Simulation summary

Crystal & Space group & Method & Volume [Å³ per atom] \\
\hline
CoAgSi$_{2}$ & Pmn2$_{1}$ & PBE & 15 \\
TiSnSe & P3m1 & PBE & 22 \\